First-principles data

r2SCAN gives an O atom (bonded to 1 In, 1 Ga and 2 Zn; 2.81 Å from the defect) at an O vacancy holding one H (charge +1; as H on metal; the missing O was bonded to 1 In, 1 Ga and 2 Zn; nearest metals Ga at 1.9 Å, Zn at 2.0 Å, In at 2.1 Å, Zn at 2.6 Å and Ga at 3.5 Å) in InGaZnO4 quenched into the amorphous state at 270 K ps⁻¹ (remark: such values missed their lab check; a learned potential made the glass) a quadrupole coupling C_Q of ¹⁷O of -3.17 MHz and a field-gradient asymmetry η of 0.57.